| Compound | Case | Functional | Remark | Core-level Co 2p3/2 binding energy (from the Fermi level, calibrated to one measured line) [eV] |
|---|---|---|---|---|
| bare Co(0001) | surface Co atom (bonded to 9 Co, and to C of the adsorbate; level with the adsorbate-free surface's top heavy atom) beside intact adsorbed RuCp2, coverage 1.19 per nm² | RPBE ΔSCF on r²SCAN+rVV10 geometries | its lab check passed, but had no case like this; partly dissociated, with a bond stretched by over 18%; its calibration, in a metal, may not carry over; at best metastable, as a reacted form is lower; about the mean of a spin-split line | 778.09 |